Calculated properties

Task: estimate the r²SCAN+rVV10//rev-vdW-DF2 result for the elementary step CH₂NH₂* → CH₂NH* + H* on the Ni-terminated (100) surface of δ-Ni₂Si (axes b < a < c) (remark: the same calculation in rev-vdW-DF2 missed its lab check).
Answer: activation barrier from the adsorbed reactant 1.15 eV

Q: What does LAK on r²SCAN geometries give for a Zn atom (bonded to 4 O; 2.32 Å from the defect) at interstitial H (charge +1; as a hydroxyl; nearest metals Zn at 2.3 Å, Zn at 2.4 Å, Zn at 2.4 Å, Zn at 2.6 Å and Zn at 2.7 Å) in amorphous In-Ga-Zn oxide (In:Ga:Zn = 1:1:4) (remark: such values missed their lab check; a learned potential made the glass; includes a lasting rearrangement of the glass)?
A: The quadrupole coupling C_Q of ⁶⁷Zn is -14.0 MHz.